ScCrO2 [R-3m] by r2SCAN+U => magnetic moment per atom 0.00 μB per atom